First-principles data

Formula & Symmetry & Case & Theory & Remark & Result \\
\hline
alpha-Al$_2$O$_3$ & - & Mn$_{\mathrm{Al}}$, total magnetization (μB): 4 for q = 0, 5 for q = -1 & DD-r²SCAN & - & E(0/1-) - E$_{VBM}$ 4.55 eV; E$_{CBM}$ - E(0/1-) 5.60 eV \\
3C-SiC & F$\bar{4}$3m, cubic & V$_{\mathrm{C}}$, total magnetization (μB): 1 for q = +1, 0 for q = 0 & HISS & this method missed its lab check & E(1+/0) - E$_{VBM}$ 2.18 eV; E$_{CBM}$ - E(1+/0) 0.57 eV \\
Ge & - & (N$_{\mathrm{Ge}}$–C$_{\mathrm{Ge}}$) defect complex, total magnetization (μB): 1 for q = -2, 0 for q = -3 & DD-r²SCAN & it has rearranged away from the named sites; one charge is never the lowest (negative U); depends on the cell's size & E(2-/3-) - E$_{VBM}$ 0.60 eV; E$_{CBM}$ - E(2-/3-) 0.11 eV \\
GaN & - & (V$_{\mathrm{Ga}}$–Mn$_{\mathrm{Ga}}$) defect complex, charge-state-specific ground-state geometry & hybrid DFT (HSE06) & the spin is unsure; not checked against measurements & E(0/1-) - E$_{VBM}$ 1.46 eV; rate of change with pressure of E$_T$ − E$_V$ for the (0/-1) level -4 meV/GPa; pressure coefficient of the (0/-1) transition level relative to the conduction band, as depth below the CBM 42 meV/GPa \\